{"compound": "ZrB2", "space_group": "P6/mmm", "system": "vacancy-mediated Os diffusion, occupying the Zr lattice site, associated with a missing Zr atom", "method": "optB86b-vdW on r2SCAN geometries", "remark": "not checked against measurements; may not be converged with the cell's size", "solute-vacancy binding energy (positive if they attract) [eV]": 0.84}
{"compound": "MoP", "space_group": "P-6m2", "system": "vacancy-mediated Ga diffusion, occupying the Mo lattice site, associated with a missing Mo atom", "method": "DFT (r2SCAN)", "remark": "not checked against measurements; a structure wasn't relaxed in its final electronic state", "solute-vacancy binding energy (positive if they attract) [eV]": 0.51}